Simulation summary

formula; space group; system; functional; remark; cell volume per atom [Å3/atom]
tetragonal Ag2FeCuP2O8; P-4; -1.5% uniaxial strain along [001]; SevenNet-0 (machine-learned potential); doubtful: it relaxed to a cell whose proportions differ from the given one's by over 8%; 14.4